{"compound": "amorphous InGaZnO₄ surface bearing 6.9 OH groups per nm²", "system": "reaction O-H* + Ru(tmm)(CO)3 → O-Ru(CO)3(tmm·H)* (Ru(tmm)(CO)3 = tricarbonyl(trimethylenemethane)ruthenium) at a full inhibitor layer of aniline (bound by aniline + OH* → C6H6N* + H2O; 4.3 per nm²), less one molecule per cell,, surface cell area 1.16 nm²", "method": "r2SCAN+rVV10", "remark": "one patch of a glass that a learned potential made; the slab has a lower form", "d(H–C) of the reacting pair at the TS [Å]": 1.35, "d(Ru–O) of the reacting pair at the TS [Å]": 2.19, "d(O–H) of the reacting pair at the TS [Å]": 1.22, "d(Ru–C) of the reacting pair at the TS [Å]": 3.15}
{"compound": "Si(100)-(2×1), with one NH2 and one H on each dimer, and every NH2 on the same side of the row", "system": "reaction N-H* + Ru(EtCp)2 → N-Ru(EtCp)* + EtCpH (Ru(EtCp)2 = bis(ethylcyclopentadienyl)ruthenium) at a full inhibitor layer of butanethiol (bound by BuSH + NH2* → C4H9S* + NH3; 3.4 per nm²), less one molecule per cell,, 1.18 nm² cell", "method": "r2SCAN+rVV10", "d(H–C) of the reacting pair at the TS [Å]": 1.36, "d(Ru–N) of the reacting pair at the TS [Å]": 2.16, "d(N–H) of the reacting pair at the TS [Å]": 1.36, "transition-state Ru···C separation, minimum of 5 reacting pairs [Å]": 2.15, "d(Ru–C)_TS, longest of 5 reacting pairs [Å]": 3.24}
{"compound": "amorphous HfO₂ surface bearing 6.7 OH groups per nm²", "system": "reaction O-H* + GaMe3 → O-GaMe2* + CH4 (GaMe3 = trimethylgallium) at a full inhibitor layer of (dimethylamino)trimethylsilane (bound by SiMe3(NMe2) + H* → SiC3H9* + C2H7N; 2.5 per nm²), less one molecule per cell,, surface cell area 1.19 nm²", "method": "r2SCAN+rVV10", "remark": "one patch of a glass that a learned potential made", "d(H–C) of the reacting pair at the TS [Å]": 1.42, "d(Ga–O) of the reacting pair at the TS [Å]": 1.92, "transition-state O···H separation, minimum of 3 reacting pairs [Å]": 0.98, "d(O–H)_TS, longest of 3 reacting pairs [Å]": 4.15, "d(Ga–C) of the reacting pair at the TS [Å]": 2.21}
{"compound": "O-precovered Ru(0001) (θ = 0.25 ML, hcp hollows, 2×2 structure)", "system": "reaction [C6H6N]H* + Ru(EtCp)2 → [C6H6N]Ru(EtCp)* + EtCpH (Ru(EtCp)2 = bis(ethylcyclopentadienyl)ruthenium) at a full inhibitor layer of aniline (bound by aniline → C6H6N* + ½ H2; 4.0 per nm²), less one molecule per cell,, surface cell area 1.76 nm²", "method": "r2SCAN+rVV10", "d(H–C) of the reacting pair at the TS [Å]": 1.35, "d(Ru–N) of the reacting pair at the TS [Å]": 2.12, "d(N–H) of the reacting pair at the TS [Å]": 1.35, "transition-state Ru···C separation, minimum of 5 reacting pairs [Å]": 2.14, "d(Ru–C)_TS, longest of 5 reacting pairs [Å]": 3.10}
{"compound": "amorphous SiO2 with 4.1 OH per nm²", "system": "reaction O-H* + Ru(tmm)(CO)3 → O-Ru(CO)3(tmm·H)* (Ru(tmm)(CO)3 = tricarbonyl(trimethylenemethane)ruthenium) at a full inhibitor layer of (dimethylamino)dimethyl(3,3,3-trifluoropropyl)silane (bound by SiMe2(C2H4CF3)(NMe2) + H* → SiC5H10F3* + C2H7N; 2.1 per nm²), less one molecule per cell,, 1.45 nm² cell", "method": "r2SCAN+rVV10", "remark": "one patch of a glass that a learned potential made; the slab has a lower form", "d(H–C) of the reacting pair at the TS [Å]": 1.26, "d(Ru–O) of the reacting pair at the TS [Å]": 2.86, "d(O–H) of the reacting pair at the TS [Å]": 1.46, "d(Ru–C) of the reacting pair at the TS [Å]": 2.58}
{"compound": "amorphous MoO₃ with 4.1 OH/nm² (model of the native oxide on Mo)", "system": "reaction O-H* + Ru(EtCp)2 → O-Ru(EtCp)* + EtCpH (Ru(EtCp)2 = bis(ethylcyclopentadienyl)ruthenium) at a full inhibitor layer of 3-hexyne (bound by hexyne + H* → C6H11*; 2.7 per nm²), less one molecule per cell,, surface cell area 1.46 nm²", "method": "r2SCAN+rVV10", "remark": "an unconfirmed saddle; one patch of a glass that a learned potential made", "d(H–C) of the reacting pair at the TS [Å]": 1.45, "d(Ru–O) of the reacting pair at the TS [Å]": 2.04, "d(O–H) of the reacting pair at the TS [Å]": 1.18, "transition-state Ru···C separation, minimum of 5 reacting pairs [Å]": 2.26, "d(Ru–C)_TS, longest of 5 reacting pairs [Å]": 3.30}
{"compound": "pristine W(110)", "system": "reaction [C6H5N]H* + Y(MeCp)3 → [C6H5N]Y(MeCp)2* + MeCpH (Y(MeCp)3 = tris(methylcyclopentadienyl)yttrium) at a full inhibitor layer of aniline (bound by aniline → C6H6N* + ½ H2; 2.7 per nm²), surface cell area 1.48 nm²", "method": "r2SCAN+rVV10", "d(H–C) of the reacting pair at the TS [Å]": 1.25, "d(Y–N) of the reacting pair at the TS [Å]": 3.45, "d(N–H) of the reacting pair at the TS [Å]": 1.66, "transition-state Y···C separation, minimum of 5 reacting pairs [Å]": 2.75, "d(Y–C)_TS, longest of 5 reacting pairs [Å]": 2.98}
{"compound": "amorphous Al₂O₃ surface bearing 7.2 OH groups per nm²", "system": "reaction O-H* + InCp → O-In* + CpH (InCp = (cyclopentadienyl)indium) at a full inhibitor layer of (dimethylamino)trimethylsilane (bound by SiMe3(NMe2) + H* → SiC3H9* + C2H7N; 2.7 per nm²), less one molecule per cell,, surface cell area 1.11 nm²", "method": "r2SCAN+rVV10", "remark": "one patch of a glass that a learned potential made; the slab has a lower form", "d(H–C) of the reacting pair at the TS [Å]": 1.39, "d(In–O) of the reacting pair at the TS [Å]": 3.08, "d(O–H) of the reacting pair at the TS [Å]": 1.31, "transition-state In···C separation, minimum of 5 reacting pairs [Å]": 2.74, "d(In–C)_TS, longest of 5 reacting pairs [Å]": 3.13}
{"compound": "disordered RuO₂ on Ru(0001) with an OH density of 3.8 nm⁻² (ruthenium native-oxide model)", "system": "reaction O-H* + Ru(EtCp)2 → O-Ru(EtCp)* + EtCpH (Ru(EtCp)2 = bis(ethylcyclopentadienyl)ruthenium) at a full inhibitor layer of aniline (bound by aniline + OH* → C6H6N* + H2O; 3.8 per nm²), less one molecule per cell,, surface cell area 1.57 nm²", "method": "r2SCAN+rVV10", "remark": "its electronic state is in doubt; one patch of a glass that a learned potential made", "d(H–C) of the reacting pair at the TS [Å]": 1.30, "d(Ru–O) of the reacting pair at the TS [Å]": 2.08, "d(O–H) of the reacting pair at the TS [Å]": 1.26, "transition-state Ru···C separation, minimum of 5 reacting pairs [Å]": 2.21, "d(Ru–C)_TS, longest of 5 reacting pairs [Å]": 2.86}